Computed values

PBE gives PdIrMn6 (P-6m2, No. 187) (remark: doubtful) an electronic density of states near the Fermi level (within about 0.2 eV) of 0.775 states/eV per atom.
PBEsol gives Ni2Ge (P63/mmc, No. 194) an electronic density of states near the Fermi level (within about 0.2 eV) of 0.595 states/eV per atom.
PBEsol gives C15 ScAl2 (Fd-3m) (+0.75% uniaxial strain along [111]) an electronic density of states near the Fermi level (within about 0.2 eV) of 0.607 states/eV per atom, an elastic strain energy of 0.498 meV per atom and a σ (uniaxial, tension positive) of 1.183 GPa.
TPSS predicts that GaInNSb (Pmm2, No. 25) has an electronic density of states near the Fermi level (within about 0.2 eV) of 0.276 states/eV per atom and an average band velocity magnitude at E_F of 7.672 10⁵ m/s.
PBE gives InAlAsN (Pmm2) (+1.5% biaxial strain in the (001) plane) (remark: doubtful: the k-mesh, or the interpolation on it, may be too coarse) an electronic density of states near the Fermi level (within about 0.2 eV) of 0.269 states/eV per atom.
RPBE predicts that FeLaO2S (P4/mmm, No. 123) has an electronic density of states near the Fermi level (within about 0.2 eV) of 0.542 states/eV per atom, a near-E_F spin polarization of -57.05 % and a largest atomic spin magnetic moment of 2.733 μB.
RPBE gives Hg4CsAs3 (P4/mmm, No. 123) an electronic density of states near the Fermi level (within about 0.2 eV) of 0.313 states/eV per atom.
LDA gives HfW2Si6 (C2/m, No. 12) (same cell size and shape as W2MoSi6) an electronic density of states near the Fermi level (within about 0.2 eV) of 0.213 states/eV per atom.
PBEsol predicts that AlZrN2 (R-3m) has an electronic density of states near the Fermi level (within about 0.2 eV) of 0.245 states/eV per atom and an average band velocity magnitude at E_F of 6.832 10⁵ m/s.
rev-vdW-DF2 gives PtNbSe2Te2 (P3m1) an electronic density of states near the Fermi level (within about 0.2 eV) of 0.769 states/eV per atom.
PBE gives TiCoAl2 (I4/mmm) an electronic density of states near the Fermi level (within about 0.2 eV) of 0.770 states/eV per atom, an average band velocity magnitude at E_F of 2.020 10⁵ m/s, a near-E_F spin polarization of 67.31 % and a largest atomic spin magnetic moment of 0.653 μB.
rSCAN predicts that Ru has an electronic density of states near the Fermi level (within about 0.2 eV) of 0.756 states/eV per atom and an average band velocity magnitude at E_F of 7.106 10⁵ m/s.
PBE predicts that MnP-type NiGe (+1.6% uniaxial deformation along [100]) has an electronic density of states near the Fermi level (within about 0.2 eV) of 0.325 states/eV per atom, an elastic strain energy of 1.489 meV per atom and a σ (uniaxial, tension positive) of 2.039 GPa.
PBE predicts that PtVSi (F-43m, No. 216) (same cell size and shape as TaPtSi) has an electronic density of states near the Fermi level (within about 0.2 eV) of 0.887 states/eV per atom, an average band velocity magnitude at E_F of 1.373 10⁵ m/s, a near-E_F spin polarization of 99.90 % and a largest atomic spin magnetic moment of 1.027 μB.
LDA predicts that ordered Sn0.5Ge0.25Si0.25 (R3m, No. 160) has an electronic density of states near the Fermi level (within about 0.2 eV) of 0.183 states/eV per atom and an average band velocity magnitude at E_F of 4.964 10⁵ m/s.
revPBE gives PbSr2GeO6 (P4/mmm, No. 123) (remark: doubtful) an electronic density of states near the Fermi level (within about 0.2 eV) of 0.074 states/eV per atom.